## CuInP2S6-type monolayer CuInP2S6, in a form with no polar shift, on the polar form's lattice
r2SCAN meta-GGA results
remark: not checked against measurements
energy measured from the polar state: 307.36 meV per 10-atom cell